At the DFT-r2SCAN level, an O atom (bonded to 1 In and 2 Ga; 3.79 Å from the defect) at an O vacancy (charge 0; the missing O was bonded to 3 In and 1 Ga; nearest metals Ga at 1.8 Å, In at 2.0 Å, In at 2.3 Å, In at 2.6 Å and Ga at 3.6 Å) in amorphous InGaZnO₄ (remark: not checked against measurements; a learned potential made the glass; it may ionize in a larger cell; with the core hole its sign may differ) shows an initial-state O 1s binding energy relative to the average for oxygen in the defect-free film of 0.13 eV and an O 1s BE shift (initial state only, same atom, defective minus pristine) of 0.01 eV.